DFT results

monoclinic SnTl₂F₂Cl₄ (space group C2/m, No. 12), +1% (001) biaxial strain; rev-vdW-DF2; electron effective mass m*: 0.84 m0
triclinic CH₈N₄O₄S (space group P1̄, No. 2), at p = 1.5 GPa; rVV10 (remark: doubtful); electron effective mass m*: 5.00 m0
orthorhombic CdAs₂ (space group Pna2₁, No. 33); PBEsol; electron effective mass m*: 0.16 m0; vs measured: CdAs2 (I4122): electron mass 0.2 m_e
monoclinic C₄H₄N₆S₅ (space group P2₁/c, No. 14); r2SCAN+D4; electron effective mass m*: 3.09 m0
tetragonal CuSrSF (space group P4/nmm, No. 129), uniaxial strain ε = -1.2% along [001]; r2SCAN; electron effective mass m*: 0.35 m0
triclinic C₆H₈Cl₆Cu₂N₄ (space group P1̄, No. 2), -2.4% biaxial (001) strain at constant perpendicular cell length; r2SCAN+D3(BJ) (remark: not the ground state; doubtful); electron effective mass m*: 2.82 m0
monoclinic Ge₂SnSSe₅ (space group Cm, No. 8); r2SCAN+D3(BJ) (remark: doubtful); electron effective mass m*: 0.32 m0
tetragonal CaSr₃S₄ (space group P4/mmm, No. 123); mBEEF (remark: doubtful); electron effective mass m*: 0.45 m0
LiSn2Cl5 (space group P1), +1% biaxial strain in the (001) plane; r2SCAN-L (remark: doubtful); electron effective mass m*: 0.71 m0
Ba3PbW2O6F8 (space group P1); mBJ (remark: doubtful); electron effective mass m*: 2.01 m0
cubic Cs₂SiH₆ (space group Fm3̄m, No. 225), uniaxial strain ε = +2% along [001]; LDA; electron effective mass m*: 0.41 m0
rhombohedral COSe (space group R3m, No. 160), +4.5% (101̄0) biaxial strain; GLLB-SC (remark: doubtful); electron effective mass m*: 3.90 m0
PbFBr, isolated sheet; LDA; electron effective mass m*: 0.42 m0
Nb2S5 (space group Pnma); optB86b-vdW; electron effective mass m*: 0.79 m0
tetragonal Al₂CaTe₄ (space group I422, No. 97); r2SCAN; electron effective mass m*: 0.30 m0
tetragonal YLaO₂Te (space group I4mm, No. 107); r2SCAN+rVV10; electron effective mass m*: 4.55 m0